Computed values

BiSb3SeTe5 (Cm, #8), sheet, 2 monolayers / DFT-LDA (remark: doubtful) / electron affinity: 4.59 eV